First-principles data

[r²SCAN] orthorhombic MgPt7Ge2Bi2 in Fmmm, substitutional Al impurity at the Ge site, substituted fraction x = 1/4: density of states within about 0.4 eV of the Fermi energy = 0.504 states/eV per atom
[r2SCAN+SOC] rhombohedral Ti4W4C5 in R3m, substitutional vanadium impurity at the Ti site (3-fold site), substituted fraction x = 1/8: density of states within about 0.4 eV of the Fermi energy = 0.457 states/eV per atom
[HSE06] tetragonal Ca3Pd2Ag in P4/mmm: density of states within about 0.4 eV of the Fermi energy = 0.328 states/eV per atom
[LDA] rhombohedral Zr2Ti2VN5 in R-3m, neutral vacancy on the vanadium sublattice, supercell of 40 atoms: density of states within about 0.4 eV of the Fermi energy = 0.432 states/eV per atom
[TM] hexagonal Ta3AlC2 in P63/mmc: density of states within about 0.4 eV of the Fermi energy = 0.187 states/eV per atom
[AM05] hexagonal Y5Sb3 in P63/mcm, substitutional In impurity at the Sb site, substituted fraction x = 1/12: density of states within about 0.4 eV of the Fermi energy = 0.804 states/eV per atom
[r²SCAN] delta-AuSn, substitutional Na impurity at the Sn site, substituted fraction x = 1/16: density of states within about 0.4 eV of the Fermi energy = 0.326 states/eV per atom
[r²SCAN] hexagonal Zr5Ge3O in P63/mcm: density of states within about 0.4 eV of the Fermi energy = 0.411 states/eV per atom